First-principles data

Al2 As4 In4 N1 Sb1 (Pm)
functional: r2SCAN
highest Γ-point phonon frequency of the simulation cell: 492.3 cm-1
mixing enthalpy with respect to Pm In₄Al₂NSb₅ and Pm In₄Al₂NAs₅: 22.46 meV atom⁻¹

In3Ga3Sb2As4 (Cm)
functional: r2SCAN
highest Γ-point phonon frequency of the simulation cell: 243.2 cm-1

Cd4Zn2SeS3Te2 (C2)
functional: HSE06
highest Γ-point phonon frequency of the simulation cell: 283.5 cm-1
mixing enthalpy with respect to I4̄m2 Cd₂ZnS₂Te and I4̄m2 Cd₂ZnSe₂Te: 1.740 meV atom⁻¹

ordered Mg₀.₂₅Zn₁.₇₅Si (P4̄3m)
functional: HISS
highest Γ-point phonon frequency of the simulation cell: 343.7 cm-1
mixing enthalpy with respect to Fm3̄m Mg₂Si and Fm3̄m Zn₂Si: 7.432 meV atom⁻¹

cadmium dichloride (R3̄m)
functional: rVV10
highest Γ-point phonon frequency of the simulation cell: 232.9 cm-1

Ca2 Cd1 O3 (Immm)
functional: r2SCAN
highest Γ-point phonon frequency of the simulation cell: 739.8 cm-1

Cd2Mg3ZnS6 (Cm)
functional: HSE06
highest Γ-point phonon frequency of the simulation cell: 375.4 cm-1

Ba2 Ca1 O6 Sr3 (C2/m)
functional: r2SCAN
highest Γ-point phonon frequency of the simulation cell: 406.3 cm-1

tetragonal lanthanum orthovanadate
functional: r2SCAN
highest Γ-point phonon frequency of the simulation cell: 882.0 cm-1

Rb4SeSO6 (P3m1)
functional: r²SCAN+D3(BJ)
highest Γ-point phonon frequency of the simulation cell: 960.1 cm-1

La1 O1 Sc1 Te2 (P4/nmm)
functional: PBEsol
highest Γ-point phonon frequency of the simulation cell: 497.6 cm-1

Sc4O4IBr3 (Cm)
functional: r²SCAN+D3(BJ)
highest Γ-point phonon frequency of the simulation cell: 602.8 cm-1

Cs1 Pb1 Sb1 (P3m1)
functional: PET-MAD-S 1.6 (machine-learned potential)
highest Γ-point phonon frequency of the simulation cell: 134.8 cm-1

KNaC2N2 (Pmc21)
functional: r2SCAN
highest Γ-point phonon frequency of the simulation cell: 2159 cm-1

Cl4 K2 O2 Ru1 (I4/mmm)
functional: PBEsol
highest Γ-point phonon frequency of the simulation cell: 894.5 cm-1

Bi1 Br6 In1 Rb2 (R3)
functional: HSE06
highest Γ-point phonon frequency of the simulation cell: 150.0 cm-1